- Pu2F5 [Ibam]: r2SCAN+U mean atomic volume 13.7 Å³/atom
- Mg2Rh5AuB2 [P4/mbm]: r2SCAN meta-GGA mean atomic volume 13.4 Å³/atom
- Rb4SmTm3Se8 [R-3m]: r2SCAN+rVV10 mean atomic volume 29.7 Å³/atom
- Rb3PmEr2S6 [C2/m]: r2SCAN+rVV10 mean atomic volume 27.1 Å³/atom
- HgAuAsS3 [Cc]: r2SCAN+rVV10 mean atomic volume 22.9 Å³/atom
- Rb2TiVS4 [Fddd, No. 70]: r2SCAN+rVV10 mean atomic volume 28.2 Å³/atom
- CaLa14Sc [P4/mmm, No. 123]: r2SCAN meta-GGA mean atomic volume 37.6 Å³/atom
- C15H16INORu [P-1, No. 2]: r2SCAN+rVV10 mean atomic volume 10.0 Å³/atom
- Tl3Bi2TiTe6 [C2/m, No. 12]: r2SCAN+rVV10 mean atomic volume 33.0 Å³/atom
- CsCdUTe3 [Cmcm, No. 63]: r2SCAN+rVV10 mean atomic volume 38.4 Å³/atom
- HfSnMoO6 [P42nm]: r2SCAN meta-GGA mean atomic volume 12.1 Å³/atom
- Ca2YTaN4 [P2/m, No. 10]: r2SCAN meta-GGA mean atomic volume 13.4 Å³/atom
- TlCdSF [R-3m]: r2SCAN+rVV10 mean atomic volume 23.9 Å³/atom
- C15H10O3 [Cc, No. 9]: r2SCAN+rVV10 mean atomic volume 9.4 Å³/atom
- Ta2NbTe2S4 [P3m1]: r2SCAN+rVV10 mean atomic volume 22.4 Å³/atom
- CaMg8Pd4 [I4/mmm, No. 139]: r2SCAN meta-GGA mean atomic volume 19.2 Å³/atom